Calculated properties

At the r2SCAN level, Nb4Au (R-3m) shows a density ρ of 10.54 g/cm3, a decomposition energy ΔEd (compound minus competing phases) of 165 meV per atom, a cohesion energy of 5.78 eV per atom and a DOS at EF of 1.03 per eV per atom.

At the r2SCAN level, Zn₁₅CrHf₁₆O₄₈ (P1, no. 1) shows a bulk modulus B0 of 198 GPa.